Task: estimate the HSE result for a (010) film of SiO2 (about 9 Å thick, with S for the outermost O).
Answer: ionization energy 6.77 eV

Task: estimate the GGA-PBEsol result for WZ indium arsenide (101̄0) (14.9 Å thick film).
Answer: ionization energy 4.86 eV
When InAs (F-43m) is measured, the ionisation energy is 5.31 eV (photothreshold).

Q: What does HSE06@PBE give for a (110) film of SrF2 (about 8 Å thick, with Ca for the outermost Sr)?
A: The ionization energy is 8.67 eV.

Q: What does GGA-PBEsol give for ordered Si₀.₅Ge₀.₅ (0001) (space group R3̄m, rhombohedral) (H-terminated 12.8 Å slab)?
A: The ionization energy is 4.55 eV.

Q: What does rSCAN give for the (110) surface of Cs2NaScF6 (space group Fm-3m) (12.1 Å film)?
A: The ionization energy is 8.19 eV.

Task: estimate the vdW-DF-cx result for a sheet of Hg2OI (space group C2/c) (1 layer) (remark: doubtful: the cell's symmetry or starting geometry may have kept it from a lower structure).
Answer: ionization energy 5.35 eV

Task: estimate the LDA result for an atomically thin sheet of 2H-WSSe (space group P6₃mc, hexagonal) (3-layer) (remark: doubtful).
Answer: ionization energy 5.91 eV

Task: estimate the HSE06@PBE result for ordered K₀.₈Na₀.₂Cl (001) (space group I4/m, tetragonal) (9.2 Å thick film).
Answer: ionization energy 7.28 eV